Calculated properties

Calculations on a neutral Te monovacancy (site 2 of 3) in Pt3HfSe5Te3 in P3m1, No. 156 (36-atom supercell, referenced to the pure elements) with HSE06+D3(BJ) (remark: doubtful: it includes the strain energy of another functional's geometry) yield a formation energy of 3.69 eV. With DFT (PBEsol), we obtain for a neutral N monovacancy (site 1 of 2) in AlSc2Y3N6 in C2/m, No. 12 (36-atom supercell, referenced to the pure elements) a formation energy of 3.12 eV. Calculations on a neutral Mn monovacancy in Mn2TaS6 in C2/m, No. 12 (27-atom supercell, referenced to the pure elements) with PET-OMat-S (machine-learned potential) (remark: doubtful: it includes the strain energy of another functional's geometry) yield a formation energy of 3.62 eV. With HSE06 hybrid DFT, we obtain for a neutral B interstitial in Mo15Nb in Pm-3m, No. 221 (Nb-rich environment, 32 atoms per supercell) (remark: doubtful: it includes the strain energy of another functional's geometry) a formation energy of 1.57 eV. Calculations on a neutral S monovacancy (site 1 of 7) in Zn4Cd2MgS7 in Cm, No. 8 (28-atom supercell, referenced to the pure elements) with HSE06 hybrid DFT yield a formation energy of 4.09 eV. With DFT (PBEsol), we obtain for a neutral Si monovacancy (4-fold site) in RuSrSi3 in I4mm, No. 107 (25-atom supercell, referenced to the pure elements) a formation energy of 2.40 eV. Calculations on a neutral P monovacancy (site 1 of 2) in P2S7 in P-1, No. 2 (P-rich environment, 36 atoms per supercell) with rVV10 yield a formation energy of 1.76 eV. Calculations on a neutral Si self-interstitial in SnGe10Si in Cm, No. 8 (36-atom supercell, referenced to the pure elements) with HSE06 hybrid DFT (remark: doubtful: it includes the strain energy of another functional's geometry) yield a formation energy of 3.77 eV. Calculations on neutral Mg on the Ga site (4-fold site) in Ga4ZnMgO8 in C2/m, No. 12 (28-atom supercell, referenced to the pure elements) with r2SCAN meta-GGA yield a formation energy of 0.25 eV. With SOGGA, we obtain for a neutral Si self-interstitial in PdPt2Si4 in R-3m, No. 166 (28-atom supercell, referenced to the pure elements) (remark: doubtful: it includes the strain energy of another functional's geometry) a formation energy of 0.39 eV. Calculations on a neutral Ni vacancy (site 2 of 5) in Ni8Ge3Si in Imm2 (36-atom cell, from the pure elements) with r2SCAN+rVV10 yield a formation energy of 0.37 eV. Calculations on neutral Bi on the Au site (site 2 of 2) in BiAuO2 in C2/m, No. 12 (32-atom supercell, referenced to the pure elements) with SevenNet-l3i5 (machine-learned potential) yield a formation energy of -0.35 eV.